Task: estimate the r2SCAN+rVV10 result for TlCuMn₂Te₄ (Imma).
Answer: formation energy per atom -0.30 eV atom⁻¹

Q: What does r2SCAN+rVV10 give for Mg₈O₇(OH)₂ (C2/m)?
A: The formation energy per atom is -2.69 eV atom⁻¹.

Experimentally, WO3 (P21/c) has a formation enthalpy of -201.45 kcal/mol (298 K, yellow form).
Task: estimate the r2SCAN+D4 result for WO₃ (tungsten(VI) oxide) (Pna2₁).
Answer: formation energy per atom -2.33 eV atom⁻¹

Task: estimate the DFT-r2SCAN result for AgAsP₂S₆ (P2₁).
Answer: formation energy per atom -0.23 eV atom⁻¹

Task: estimate the DFT-r2SCAN result for Ba₂CaBiO₆ (Fm-3m).
Answer: formation energy per atom -2.24 eV atom⁻¹

Task: estimate the DFT-r2SCAN result for Nb₃PdB₆ (Amm2).
Answer: formation energy per atom -0.62 eV atom⁻¹

Task: estimate the r2SCAN+U result for CdMnOF₂ (Cc).
Answer: formation energy per atom -2.24 eV atom⁻¹

Experiment gives AuI (P42/ncm) a formation enthalpy of 0 eV/atom (298 K).
Task: estimate the DFT-r2SCAN result for AuI (P42/ncm).
Answer: formation energy per atom -0.09 eV atom⁻¹

Task: estimate the DFT-r2SCAN result for AcPaO₄ (C2/m).
Answer: formation energy per atom -3.93 eV atom⁻¹

Task: estimate the r2SCAN+U result for MnV2O5 (C2/c).
Answer: formation energy per atom -2.32 eV atom⁻¹

Q: What does DFT-PBE give for LiBiPd₂O₄ (P4/nmm)?
A: The formation energy per atom is -1.03 eV atom⁻¹.

Q: What does r2SCAN+U give for NaLa2FeO6 (P21/c)?
A: The formation energy per atom is -2.66 eV atom⁻¹.

Q: What does r2SCAN+U+rVV10 give for K₂NiCoCl₆ (P2₁/m)?
A: The formation energy per atom is -1.54 eV atom⁻¹.

Task: estimate the r2SCAN+D4 result for PNH3F (P21/c).
Answer: formation energy per atom -0.71 eV atom⁻¹

Task: estimate the r2SCAN+D4 result for Hg₂AuTe₂F (Pm).
Answer: formation energy per atom -0.53 eV atom⁻¹

Q: What does DFT-r2SCAN give for NaLiScF₅ (Cmc2₁)?
A: The formation energy per atom is -3.64 eV atom⁻¹.

Q: What does r2SCAN+rVV10 give for Li₂CuTaTe₄ (P222)?
A: The formation energy per atom is -0.56 eV atom⁻¹.

Q: What does DFT-r2SCAN give for Hf₂CoNi (Fm-3m)?
A: The formation energy per atom is -0.37 eV atom⁻¹.

Task: estimate the DFT-r2SCAN result for Ta₆Zn₁₇ (P4/mmm) (nonmagnetic calculation).
Answer: formation energy per atom -0.01 eV atom⁻¹

Q: What does r2SCAN+D4 give for AlAsO₃ (aluminum arsenite) (P-31c)?
A: The formation energy per atom is -2.33 eV atom⁻¹.

When KI (Fm-3m) is measured, the formation enthalpy is -327.9 kJ/mol, or -1.699 eV/atom (298 K).
Q: What does r2SCAN+U give for KI (potassium iodide) (Fm-3m)?
A: The formation energy per atom is -1.71 eV atom⁻¹.

Task: estimate the DFT-PBE result for YHSe (P-62m).
Answer: formation energy per atom -1.28 eV atom⁻¹

Q: What does r2SCAN+rVV10 give for Na₂Nb₃Tc₃Te₆ (Pm)?
A: The formation energy per atom is -0.61 eV atom⁻¹.

Task: estimate the DFT-r2SCAN result for Ca₂Pt₂Zn (Fdd2).
Answer: formation energy per atom -0.93 eV atom⁻¹

Task: estimate the DFT-PBE result for GdZn₂ (P6/mmm).
Answer: formation energy per atom -0.39 eV atom⁻¹

Q: What does r2SCAN+rVV10 give for Zr2BI2 (P-3m1)?
A: The formation energy per atom is -1.00 eV atom⁻¹.

Q: What does r2SCAN+U give for NiFeIO₆ (P4₂nm)?
A: The formation energy per atom is -0.98 eV atom⁻¹.

Task: estimate the r2SCANh result for SrGaSiH (P3m1).
Answer: formation energy per atom -0.52 eV atom⁻¹

Task: estimate the DFT-r2SCAN result for SrAlSbTe₄ (C2/m).
Answer: formation energy per atom -0.79 eV atom⁻¹

Task: estimate the DFT-r2SCAN result for La₄LuS₄Cl (I4/m).
Answer: formation energy per atom -2.19 eV atom⁻¹

Q: What does DFT-PBE give for YInS₂ (R-3m)?
A: The formation energy per atom is -1.44 eV atom⁻¹.

Task: estimate the DFT-r2SCAN result for Y2Ni9Ga (Cmmm).
Answer: formation energy per atom -0.38 eV atom⁻¹